DFT results

* orthorhombic intermetallic Fe₂CoPd₂Ni₃ in Pmm2: GGA-PBE volume 12 Å³ per atom